Simulation summary

TiSi3C4 [R3m, No. 160] was studied in HSE06, where its effective mass of electrons equals 0.84 m₀. Within PET-OMat-S (machine-learned potential), EuOH [R-3m, No. 166] (-4.5% equibiaxial strain in (0001)) (remark: without LO-TO splitting) is found to have an ω_max(Γ) of 896 cm-1.